the reaction W((CH3)3CN)2(N(CH3)2)2(g) + 3 H2(g) → W(s) + 4 HCN(g) + 8 CH4(g) was studied in ωB97M(2) with measured sublimation enthalpies (remark: the same calculation in ωB97M-V missed its lab check), where its reaction enthalpy at 298 K equals 1.60 eV. Within ωB97M(2) with measured sublimation enthalpies, the reaction NiCp2(g) + 10 H2O2(g) → Ni(s) + 10 CO2(g) + 15 H2(g) (remark: the same calculation in ωB97M-V missed its lab check) is found to have a reaction enthalpy at 298 K of -29.54 eV. the reaction MoOCl4(g) + 3 SiH3CH3(g) → MoSi2(s) + SiCl4(g) + CO(g) + 6 H2(g) + 2 CH3(g) was studied in ωB97M-V with measured sublimation enthalpies and rev-vdW-DF2's formation energy of the solid (remark: this method missed its lab check), where its reaction enthalpy at 298 K equals 0.13 eV.